[PBEsol] GaPt3Ag12 [No. 229]: average volume per atom = 16.1 Å³ per atom
[PBEsol] Ba2SrCaS4 [No. 10], As_S defect (next to 3 Ba, 1 Ca and 2 Sr), 1 in 16: calculated largest eigenvalue gap in the neighborhood of the Fermi level = 1.213 eV, calculated gap between the highest occupied and lowest unoccupied levels = 0.000 eV